DFT results

the RPA on the bulk modulus (on r2SCAN's orbitals) run on Ru2TaIn in Fm-3m finished: bulk modulus in the random-phase approximation = 236 GPa
r2SCAN run on LiCu5Al6Te12 in C2 finished: bulk modulus K = 46 GPa
r2SCAN run on Nd2Tb4O8(O2) in C2/m finished: ΔE_f = -3.52 eV atom⁻¹
r2SCAN run on O4PaY in No. 141 finished: shear modulus = 88 GPa, E = 232 GPa